rVV10 run on diamond (C) finished: modulus of rigidity (Hill average) = 511.2 GPa, VRH Young's modulus = 1093 GPa, relative energy E_rel vs. the R-3m (form 1) polymorph = 150.6 meV per atom, Voigt-Reuss-Hill Poisson ratio ν_VRH = 0.069, Vickers hardness (empirical model) = 77.19 GPa [experimental value: shear modulus = 535.7 GPa (diamond, 298 K, isotropic average), Young's modulus = 1000 GPa (diamond, type IIa), Poisson's ratio = 0.07 (diamond, CVD), Vickers hardness = 10000 kgf/mm² (diamond, CVD diamond)]